Calculated properties

With HSE06 on r2SCAN+rVV10 geometries, we obtain for sphalerite-structure AlN:(Ca,Ti) with 4.17 at.% Ca and 4.17 at.% Ti relative to all cations (zero external stress, random alloy modelled by one Al44Ca2Ti2N48 SQS) (remark: this method missed its lab check) a theoretical E_gap (counting any defect levels) of 3.08 eV. Calculations on the gas-phase reaction Al(CH3CH(CH2)CH3)2(EtCp) → Al(CH3CH(CH2)CH3)(EtCp)(CH3) + CH3CHCH2 with PBE0-D3(BJ) (remark: the same calculation in ωB97M-V missed its lab check on main-group barriers; a bond opens before this saddle, over an unknown barrier) yield an enthalpy of activation at 298 K for a single step of 176.5 kJ mol⁻¹ and a transition-state entropy relative to reactants at 298 K and 1 bar, one step of -8 J/(mol K).